First-principles data

Q: What does PBEsol give for tetragonal UPdAs2 (P4/nmm)?
A: The bulk modulus B is 132 GPa.